## In$_2$Al$_2$BP$_5$ [Cm], +2.4% biaxial strain in the (010) plane
HSE06 results
average volume per atom: 21 Å³/atom